Computed values

A nearest-neighbor V<sub>In</sub>–F<sub>O</sub> pair in cubic indium(III) oxide (charge -1, spin 1/2, on the In site with 6 O at a mean 2.19 Å, about C1 symmetry, nucleus: In with 6 O at 2.05 to 2.28 Å, 2.28 Å from the atom with the most spin) was studied in HSE06 (remark: this charge is never the stable one; the sign means little, as η is near 1), where its indium-115 quadrupole coupling constant eQV_zz/h equals -203 MHz and its EFG asymmetry parameter η equals 0.98.